formula & symmetry & system & theory & result \\
\hline
zirconium triselenide (ZrSe$_3$) & - & freestanding sheet, both in-plane lattice constants changed by +1.2% & DFT-PBEsol & strain energy per atom 2.437 meV/atom; average in-plane stress σ$_{2D}$ (+ tensile, − compressive) 1.338 N/m \\
BaPbI & R-3m & - & vdW-DF-cx & min. optical phonon freq. at Γ (imag. as negative) 38.60 1/cm \\